Calculated properties

KSi (potassium silicide) (P3m1)
functional: MN15-L
N(E) within ~0.2 eV of E_F: 0.394 states/eV per atom
mean magnitude of the group velocity on the Fermi surface: 3.339 10⁵ m/s

Cu-In compound Cu2In (Cmcm), +1.5% (001) biaxial strain, out-of-plane dimension fixed
functional: DFT-r2SCAN
avg. NN distance r_NN: 2.593 Å
shortest In–neighbor distance in the first coordination shell: 2.721 Å
distance from In to its farthest first-shell neighbor: 3.431 Å